Calculated properties

formula, space group, case, theory, remark, formation enthalpy [eV atom⁻¹]
Cu2HgSnS4, I-4, -, r²SCAN, doubtful: it includes the strain energy of another functional's geometry, -0.4
RuKRb2F6, Fm-3m, -, SevenNet-l3i5 (machine-learned potential), -, -2.4
RuCu5Al, R3m, -, PET-OMAD-S (machine-learned potential), -, 0.1
PtHg5, P-62m, -, BEEF-vdW, -, 0.3
InCoSc2, P4/mmm, -, GGA-PBEsol, -, -0.4
Ag2V, Immm, -, optB88-vdW, not the ground state; doubtful: it includes the strain energy of another functional's geometry, 0.4
ScZnCuO3, P3m1, -, optB88-vdW, doubtful: it includes the strain energy of another functional's geometry, -2.1
WTaS2Se2, R3m, -, HSE06+D3(BJ), doubtful: it includes the strain energy of another functional's geometry, -0.9
NbTa2S6, P-31m, -, MACE-MPA-0 (machine-learned potential), doubtful: it includes the strain energy of another functional's geometry, -1.0
1T-VTe2, P-3m1, spins ferromagnetic, rev-vdW-DF2, -, -0.3
WSi8, I4/mmm, -, r2SCAN+SOC, doubtful: it includes the strain energy of another functional's geometry, 0.5
AuCr3, Pm-3n, -, AM05, -, 0.3
In4AsSb3, Pc, -, PET-OMat-S (machine-learned potential), -, -0.1
ZnNi2RhSc4, R-3m, -, SevenNet-0 (machine-learned potential), -, -0.6
Ni6PtFe5, Cmmm, -, GGA-PBEsol, -, -0.1
RuCaO4, I41/amd, -, SCAN, doubtful: it includes the strain energy of another functional's geometry, -1.7
GaBiSO6, P312, -, SCAN+rVV10, -, -1.4
Ti2Pd2GeSi, Pmc21, -, HSE, -, -0.9
Li3CuBr6, R3, -, r²SCAN, -, -1.2
MoLi2Na2O4, C2/m, -, GGA-PBEsol, -, -1.8
GaAuZr, P-6m2, -, GGA-PBEsol, -, -0.7
Sc2MoS, R-3m, -, HSE, -, -0.7
Zn4BeTe5, I-4, -, GGA-PBEsol, -, -0.4
GaLu2Si2, Immm, -, r²SCAN, -, -0.7
NaLaSn2O6, P4/mmm, -, GGA-PBEsol, -, -2.2
TlRb2Br3, Immm, -, mBEEF, -, -1.7
BiPb4SbBr2, P-1, -, GGA-PBEsol, -, -0.3
Co5Zr, P6/mmm, -, HSE, doubtful, -0.1
Hg2SnSTe2, P-3m1, -, GGA-PBEsol, -, -0.1
Pb2CdS3, Immm, -, GGA-PBEsol, -, -0.5
Ag3Mg2Ba, P4/mmm, -, GGA-PBEsol, -, -0.2
AcCsTe2, P63/mmc, -, SCAN+rVV10, -, -1.7